{"formula": "Cd3Hg3SeTe5", "sg": "Cm", "case": "-1% uniaxial strain along [100]", "xc": "Stillinger-Weber (force field)", "volume [Å³/atom]": 32.7}
{"formula": "CsBr2F", "sg": "#123", "xc": "WC", "volume [Å³/atom]": 32.8}
{"formula": "SnCl4", "sg": "#13", "case": "+2.4% biaxial strain parallel to (001), zero out-of-plane strain", "xc": "PBE+D3(BJ)", "remark": "doubtful", "hole mass (harmonic mean over directions) [m_e]": 2.555}
{"formula": "WVNbSe8", "sg": "#8", "xc": "r2SCAN meta-GGA", "remark": "doubtful: it includes the strain energy of another functional's geometry", "energy of formation [eV/atom]": -0.30}
{"formula": "Mg5PbS3Se3", "sg": "#8", "case": "P = 8 GPa", "xc": "HSE06@PBE", "calculated band gap [eV]": 2.34}
{"formula": "Al2GaInO6", "sg": "#8", "case": "(010) biaxial strain, ε = +3%", "xc": "PET-OMat-S (machine-learned potential)", "energy relative to the unstrained cell [meV/atom]": 19.26, "mean in-plane stress, positive in tension [GPa]": 8.849}
{"formula": "BiPt4Li2AsO8", "sg": "#99", "xc": "SevenNet-0 (machine-learned potential)", "elastic constant C44 [GPa]": 30.88, "Poisson's ratio (Hill average)": 0.357, "longitudinal speed of sound in a polycrystal [km/s]": 3.335, "transverse speed of sound in a polycrystal [km/s]": 1.572, "elastic Debye temperature [K]": 222.7}
{"formula": "Cs2PdF6", "sg": "Fm-3m", "case": "+1% uniaxial strain along [111]", "xc": "WC", "calculated band gap [eV]": 2.19}
{"formula": "Sn4Cu3Au", "sg": "#12", "xc": "DFT (PBE)", "density of states within about 0.2 eV of the Fermi level [states/eV per atom]": 0.342}
{"formula": "PbCsIClBr", "sg": "#47", "xc": "HSE06@PBE", "calculated smallest direct gap [eV]": 1.905}
{"formula": "Cr3YBaO7", "sg": "#35", "xc": "r2SCAN meta-GGA", "net moment [μB/atom]": 0.75}
{"formula": "Ti2PbSrO6", "sg": "#123", "xc": "DFT (PBE)", "calculated band gap [eV]": 1.89, "measured": "Pb0.5Sr0.5TiO3 (alloy): optical gap 3.55 eV (film)"}